According to r²SCAN, Al4Si2SeS (#1) has a theoretical electronic band gap of 0.44 eV.